Simulation summary

compound	space group	method	mixing energy relative to Al4N3P and Ga4N3P in the Pm structure [meV per atom]
monoclinic Al2Ga2N3P	Pm	DFT-PBEsol	3.013
monoclinic Al3GaN3P	Pm	DFT-PBEsol	2.121